| Crystal | Symmetry | Case | Theory | Remark | Hole conductivity effective mass (directional harmonic mean) [m0] |
|---|---|---|---|---|---|
| PbSiF6 | R-3, no. 148 | biaxially strained by -0.5% in the (10-10) plane | GGA-PBEsol | doubtful | 4.292 |
| Al2O3 | R-3, no. 148 | - | GGA-PBEsol | - | 1.843 |
| KLaZr2O6 | Pmma, no. 51 | - | GGA-PBE | doubtful | 2.473 |
| Ba2TiSnO6 | Amm2, no. 38 | - | GGA-PBEsol | doubtful | 1.116 |